Computed values

Q: What does r2SCAN on r2SCAN+rVV10 geometries give for an In atom (in CH4InO; bonded to O and C, and to 2 O of the surface) of the adsorbed product of the step O-InMe2* + H2O → O-InMe(OH)* + CH4 (earlier: InMe3 binds at O-H and loses Me as CH4) on α-cristobalite SiO2(101) with 4.9 single silanols per nm² (coverage 0.61 per nm²) (remark: the product may have lower forms)?
A: The Bader charge on In in the ground state is 1.65 e, the final-state Bader charge of In, including the core-hole charge is 2.10 e and the screening electrons gained by the adsorbate with the core hole (Bader count, which overstates charge transfer) is 0.22.

Q: What does HSE06 + transition-state theory with a kT/h prefactor give for a-Al<sub>2</sub>O<sub>3</sub>/a-In<sub>3</sub>GaZn<sub>2</sub>O<sub>8</sub> interface with a nearby oxygen vacancy (5.1 Å into the amorphous Al2O3 from interface 2, total charge 0, reaction: the O vacancy + H2 → 2 H on its cations) (remark: one path at one site in one model; not checked against measurements)?
A: The order of magnitude, log10(k/s⁻¹), of the forward rate with zero-point vibrational energy correction at 125 °C is 1.7, the order of magnitude, log10(k/s⁻¹), of the forward rate with zero-point vibrational energy correction at 400 °C is 6.5, the log10 of the ZPE-corrected reverse rate constant in s⁻¹ at 125 °C is -6.3 and the log10 of the ZPE-corrected reverse rate constant in s⁻¹ at 400 °C is 1.8.

Q: What does optB88-vdW//rev-vdW-DF2 give for *SiH<sub>2</sub>N(C(CH<sub>3</sub>)(NCH<sub>3</sub>))(CH<sub>3</sub>) → *Me-amd + *SiH<sub>2</sub> on RuSi(110) (CsCl type, Ru/Si-term.) (Me-amd: N,N'-dimethylacetamidinate) (remark: not checked against measurements)?
A: The reaction energy with each species adsorbed separately is 0.40 eV.

Q: What does LAK on r2SCAN geometries give for an O atom (bonded to 1 In and 2 Ga; 3.02 Å from the defect) at interstitial H (charge -1; as a hydroxyl; nearest metals Ga at 2.5 Å, Zn at 2.5 Å, Ga at 2.9 Å, Zn at 2.9 Å and Zn at 3.2 Å) in low-density amorphous InGaZnO<sub>4</sub> (4.75 g/cm³) (remark: such values missed their lab check; a learned potential made the glass; metals trap two of the electrons, and in HSE06 such forms are almost never as stable as charge +1; includes a lasting rearrangement of the glass)?
A: The ¹⁷O quadrupole coupling constant (C_Q) is 4.93 MHz.

Q: What does r2SCAN+rVV10 give for bis(ethylcyclopentadienyl)ruthenium adsorbed on a full inhibitor layer of acetic acid (bound by AcOH → C2H3O2* + ½ H2; 7.4 per nm²) on clean W(110) (1.48 nm² cell) (remark: not checked against measurements)?
A: The adsorption energy of the intact molecule, negative when bound is -0.60 eV.

Q: What does r2SCAN+rVV10 give for an MFM capacitor at V = 0 (film: Pca21 HfO<sub>2</sub> (001), both electrodes: TaN (111) with Ta termination) (8 cation planes thick, rock-salt TaN strained to fit the film, abrupt single-domain model, polarization counted from cubic fluorite, planes counted from the interface that the polarization points away from) (remark: not checked against measurements; an electrode reconstructed)?
A: The N(E<sub>F</sub>) in cation plane 7 is 0.015 per eV per cation and the N(E<sub>F</sub>) in cation plane 8 is 0.27 per eV per cation.

Task: estimate the r2SCAN+rVV10 result for initially clean Pt(111) after adsorption of 7.5 Cl atoms per nm² (0.80 nm² cell) (remark: r2SCAN+rVV10's magnetism here may be an artefact; this method missed its lab check on level shifts).
Answer: work function 5.95 eV and ΔΦ relative to the unmodified surface 0.16 eV

Task: estimate the r2SCAN ΔSCF on r2SCAN+rVV10 geometries result for a Si atom (in Cl2HSi; bonded to H and 2 Cl, and to O of the surface) of reacted SiHCl3 (split into Cl2H2OSi (with OH from the slab, with no bond to the surface) and Cl (on Al)) on amorphous Al<sub>2</sub>O<sub>3</sub> with 7.2 OH groups/nm² (coverage 0.90 per nm²) (remark: not checked against measurements; one small patch, and a learned potential made the glass; the surface is metastable, as it has a lower form; other products may be lower).
Answer: Si 2p3/2 core-level shift relative to Si bonded to H and 3 Cl in gas-phase SiHCl<sub>3</sub> -1.53 eV, initial-state part of the Si 2p3/2 shift (relative to Si bonded to H and 3 Cl in gaseous SiHCl3) -0.85 eV and final-state (screening) part of the Si 2p3/2 shift (relative to Si bonded to H and 3 Cl in gaseous SiHCl3) -0.68 eV

Q: What does HSE06 on r2SCAN+rVV10 geometries give for a freestanding Hf<sub>0.5</sub>Zr<sub>0.5</sub>O<sub>2</sub> membrane with (001) faces and 2 cation layers, derived from the polar oIII polymorph (Pca2_1) (polar axis c, Hf and Zr in alternate planes, with 1 × (OH⁻ added on the positive face and H⁺ added on the negative face) per 26 Å² cell) (remark: not checked against measurements; it may have no barrier to the lower form; only metastable)?
A: The specific surface energy (mean of both faces, relative to the crystal and free H2O at 0 K) is 1.08 J m-2 and the total energy referenced to the bulk monoclinic (P21/c) crystal and isolated H<sub>2</sub>O molecules at T = 0 K is 957.8 meV per cation.

Q: What does RPBE//rev-vdW-DF2 give for splitting of chemisorbed SiF<sub>2</sub>CH<sub>3</sub> into adsorbed SiFCH<sub>3</sub> and a fluorine adatom on Si-terminated CoSi<sub>2</sub>(111)?
A: The activation barrier relative to the adsorbed reactant is 0.49 eV.

Task: estimate the r2SCAN+rVV10 result for the etch step *MoF + *F → MoF2(g) (the Mo is an adatom, and takes F from the terrace) on Mo(110) with a terrace F density of 0.9 per nm² (1.12 nm² cell).
Answer: zero-point vibrational energy correction to the activation barrier -0.02 eV

Q: What does binary-encounter-Bethe (BEB) theory on Hartree-Fock orbitals with an ωB97M-V threshold give for gaseous WPhF5 (name: pentafluoro(phenyl)tungsten) (remark: not checked against measurements; Hartree-Fock's electronic state may differ from DFT's)?
A: The total electron-impact ionization cross section at the peak is 18.8 Å² and the peak position of the electron-impact ionization cross section is 96 eV.

Q: What does r2SCAN+rVV10 give for Si<sub>0.5</sub>Ge<sub>0.5</sub>(100)-(2×1) with one H per dimer atom, at an adsorbed HF amount of 3.3 nm⁻² (1.23 nm² cell) (remark: a rebuilt layer, which a real surface needn't reach; one random arrangement of the alloy; this method missed its lab check on level shifts)?
A: The valence band maximum of the slab relative to vacuum is -5.45 eV and the E<sub>CBM</sub> − E<sub>vac</sub> of the slab is -3.86 eV.

Task: estimate the ωB97M-V/SMD//B3LYP-D4 with 12 explicit outer waters result for the aqueous equilibrium [Cu(H2O)4]⁺ + C4H13N3 ⇌ [Cu(C4H13N3)(H2O)]⁺ + 3 H2O (ligand, in any protonation state: diethylenetriamine) (remark: this method missed its lab check; the method's mean absolute error on like measurements is 1.8 log units).
Answer: lg K for complex formation at 25 °C 9.5 and standard Gibbs energy of reaction (Δ<sub>r</sub>G°) at 25 °C -54.3 kJ/mol

Task: estimate the PBEsol ΔSCF on r2SCAN+rVV10 geometries result for a surface Ru atom (bonded to H, 6 Al and 4 Ru, and to 2 C of the adsorbate; 0.2 Å above the adsorbate-free surface's top heavy atom; one of 2 alike) beside reacted GaEt3 (split into C2H5Ga (on Al and Ru) and 2 × C2H5 (on Ru)) on bare RuAl(110) (coverage 1.00 per nm²) (remark: its lab check passed, but had no case like this; its calibration, in a metal, may not carry over; other products may be lower).
Answer: Fermi-referenced Ru 3d5/2 XPS binding energy calibrated to a single measured peak 279.14 eV

Q: What does B3LYP-D4/C-PCM with 12 explicit outer waters give for aqueous [Sc(H3SiO4)(H2O)5]²⁺ (octahedral, singlet, ligand bound by 1 O, protonated at O ×3; ligand, in any protonation state: silicate)?
A: The average distance from scandium to the oxygen donor atoms of the ligand is 1.956 angstrom, the d<sub>avg</sub>(Sc–OH₂) is 2.177 angstrom, the number of solute–outer water hydrogen bonds with the solute as donor is 11 and the total number of HBs accepted from the outer solvating waters is 4.

Q: What does ωB97M-V/SMD//B3LYP-D4 with no outer waters give for [Ta(C<sub>6</sub>H<sub>5</sub>O<sub>7</sub>)(OH)<sub>3</sub>]⁻(aq) (distorted octahedral, singlet, ligand bound by 1 alcohol O and 2 carboxyl O, protonated at carboxyl O; ligand, in any protonation state: citrate)?
A: The Wiberg bond order from Ta to the ligand's alcohol O is 0.77, the minimum WBI of the Ta–O bonds to the ligand's carboxyl donor atoms is 0.40, the WBI_max for Ta–O(carboxyl) is 0.46, the lowest Wiberg index between tantalum and a hydroxo ligand is 0.91 and the largest Ta–O(hydroxo) Wiberg bond index is 0.94.

Q: What does detailed balance with unit sticking on rev-vdW-DF2 give for MoOCl/MoSi<sub>2</sub>(10-11) (hexagonal phase, Si termination) (remark: this method missed its lab check on binding energies)?
A: The log10(k<sub>des</sub>/s⁻¹) at 200 °C is -38.0, the log10(k<sub>des</sub>/s⁻¹) at 300 °C is -28.0 and the log10(k<sub>des</sub>/s⁻¹) at 400 °C is -21.1.

Task: estimate the LDA on r2SCAN geometries result for 1/6[11-2](111) slip in AlSb [F-43m, No. 216] (in the glide set, under 2% compressive biaxial strain in the plane) (remark: not checked against measurements).
Answer: unstable stacking fault energy γ<sub>usf</sub> with relaxation only normal to the slip plane 1188 mJ/m² and generalized stacking fault energy (GSFE) at the end of the slip path, relaxed only normal to the fault plane 17.1 mJ/m²

Q: What does ωB97M-V//ωB97X-D3(BJ) give for the gas-phase dissociation PbH2⁺ (in loosely held pieces) → PbH + H⁺ (remark: not checked against measurements)?
A: The E<sub>diss</sub> at 0 K is 8.90 eV.

Task: estimate the PBE0-D3(BJ) result for gaseous GeCl3(hmds) (hmds: bis(trimethylsilyl)amido).
Answer: dipole moment μ 3.14 D, E<sub>HOMO</sub> -7.59 eV, calculated HOMO-LUMO energy gap 6.07 eV, ZPVE 615.6 kJ/mol, standard entropy S° at 298 K 641 J/(mol K) and harmonic wavenumber of the most intense infrared absorption 916 cm⁻¹

Task: estimate the r2SCAN meta-GGA result for interstitial O in amorphous In-Ga-Zn oxide (In:Ga:Zn = 10:1:1) (at a site where it rests at charge 0 as a peroxide ion, with O bonded to Ga at 1.86 Å, In at 2.40 Å, and O bonded to Zn at 2.19 Å, In at 2.20 Å, In at 2.22 Å, Fermi level at the conduction band minimum, against ½O2) (remark: a learned potential made the glass; not checked against measurements, and a related check on crystals missed; one site in one model).
Answer: energy required to form the defect in charge state 0 0.94 eV and energy required to form the defect in charge state -2 -0.65 eV

Q: What does CCSD(T)//PBE0-D3(BJ) give for the gas-phase reaction W(C2Me2)(CO)5 → W(CO)5 + butyne (C2Me2: 2-butyne, butyne: 2-butyne)?
A: The bond dissociation enthalpy (BDE) at 298 K is 132.1 kJ/mol.

Task: estimate the scalar-relativistic r2SCAN result for the Al + Pt system (two neutral atoms in free space) (lowest electronic state found).
Answer: E<sub>HOMO</sub> at R = 2 Å -5.09 eV

Task: estimate the r2SCAN meta-GGA result for a free-standing 0.68 nm thick (11-20) film of Ru [P63/mmc] (5 atomic layers, 300 K, current along [1-100]) (remark: not checked against measurements; magnetic here, unlike the bulk, perhaps spuriously; functionals differ widely on its moments).
Answer: ballistic conductance per width G/W at -0.2 eV relative to the Fermi level 6.48 G₀/nm, ballistic conductance per width G/W at -0.1 eV relative to the Fermi level 5.93 G₀/nm, ballistic conductance per width G/W at +0.1 eV relative to the Fermi level 6.86 G₀/nm and ballistic conductance per width G/W at +0.2 eV relative to the Fermi level 8.23 G₀/nm

Q: What does HSE06 hybrid DFT give for Ni on Si's site in diamond cubic Si [Fd-3m] (charge +1, spin 1/2, about C3v symmetry, nucleus: Si with 4 Si at 2.35 to 2.36 Å, 5.87 Å from the atom with the most spin, mean of 3 alike) (remark: sensitive to the k-mesh)?
A: The integrated spin magnetization in the atom's Voronoi volume is 0.028 electrons, the s-orbital spin population in the atom's PAW sphere is 0.002 electrons, the local p-channel spin population (PAW-sphere projection) is 0.012 electrons and the atomic d spin population ρ<sub>d</sub> (PAW sphere) is 0.001 electrons.

Q: What does r2SCAN meta-GGA give for Zn<sub>17</sub>Lu<sub>2</sub> [R-3m, No. 166] (r2SCAN structure)?
A: The ballistic conductance per unit area across the (0001) plane is 0.396 ×10¹⁵ S/m², the ballistic conductance per unit area across the (10-10) plane is 0.389 ×10¹⁵ S/m², the ballistic conductance per unit area across the (11-20) plane is 0.385 ×10¹⁵ S/m² and the ballistic conductance per unit area across the (10-11) plane is 0.396 ×10¹⁵ S/m².

Q: What does r2SCAN on r2SCAN+rVV10 geometries give for a C atom (in C3H8HfN; bonded to 2 H, N and C) of the adsorbed product of the step O-H* + (O)2Hf(NEtMe)2* → (O)3Hf(NEtMe)* + HNEtMe (earlier: Hf(NEtMe)4 binds at O-H and loses NEtMe as HNEtMe, then the grafted group loses NEtMe as HNEtMe to another O-H) on hydroxylated monoclinic HfO<sub>2</sub> (-111) facet with 2.3 terminal OH and 2.3 μ-OH groups per nm² (coverage 0.76 per nm²) (remark: the product may have lower forms)?
A: The Bader charge on C in the ground state is 0.36 e, the final-state Bader charge of C, including the core-hole charge is -0.72 e and the screening electrons gained by the adsorbate with the core hole (Bader count, which overstates charge transfer) is 0.17.

Q: What does DFT-LDA give for antipolar Pbca-ZrO<sub>2</sub> with 6.25% of the host cations replaced by titanium (clamped to the polar phase's (111) plane at +3% biaxial strain, in its own lowest orientation, one quasi-random Zr30Ti2O64 cell) (remark: not checked against measurements; the polar phase is strongly distorted)?
A: The relative energy (polar Pca2_1 film = 0) is 16.7 meV per formula unit.

Task: estimate the ωB97M-V//PBE0-D3(BJ) result for the gas-phase reaction Fe(tfac)2 → Fe(tfac) + tfac (tfac: trifluoroacetylacetonato) (remark: not checked against measurements; a ground state's spin is unsure).
Answer: bond dissociation enthalpy (BDE) at 298 K 482.3 kJ/mol, reaction Gibbs free energy at 298 K and 1 bar 420 kJ/mol, reaction Gibbs free energy at 500 K and 1 bar 375 kJ/mol and reaction Gibbs free energy at 700 K and 1 bar 331 kJ/mol

Q: What does r2SCAN+rVV10 give for Hf<sub>0.5</sub>Zr<sub>0.5</sub>O<sub>2</sub>:La (6.25 cat%) in the monoclinic P21/c phase with compensating V_O on 1.56% of sites (clamped to the polar phase's (001) plane at -1% biaxial strain, in its own lowest orientation, one quasi-random Hf15Zr15La2O63 cell) (remark: not checked against measurements)?
A: The relative energy (polar Pca2_1 film = 0) is -5.2 meV per formula unit.

Task: estimate the r2SCAN with semicore states result for a Zn atom (bonded to 4 O at 1.88 to 1.99 Å) in amorphous multicomponent oxide with In, Ga and Zn cations in a mole ratio of 1:1:2 (defect-free, quenched sample 6) (remark: such values missed their lab check; a learned potential made the glass; the sign means little, as η is near 1).
Answer: C_Q (e²qQ/h) of ⁶⁷Zn 20.3 MHz